amorphous InGaZnO4 generated with a cooling rate of 3 K/ps, O atom (bonded to 1 In, 1 Ga and 2 Zn at 1.91 to 2.13 Å), defect-free quenched configuration #1; LAK on r²SCAN geometries (remark: such values missed their lab check; a learned potential made the glass); ¹⁷O quadrupole coupling C_Q (eQV_zz/h): -2.83 MHz